Calculated properties

* the reaction Rh(MeCp)(chd)* + O* → Rh(cyclo[C(CH2)CHCHCHCH])(chd)* + OH* on Rh(100), chd: 1,3-cyclohexadiene: rev-vdW-DF2 (remark: this method puts whole depositions too far uphill; an adsorbed state has a lower form, perhaps behind a barrier; an adsorbate's ring lies on the surface, and has nearly left its metal) ΔE_r (each adsorbed species calculated separately) -3.16 eV